According to SG4, the (110) surface of Sc4Te4Se (space group C2/m) (3.8 Å film) has an E_vac − EF of 3.97 eV. At the r²SCAN level, the (110) surface of La2Ni3 (space group Cmce) (4.4 Å film) shows an E_vac − EF of 2.59 eV.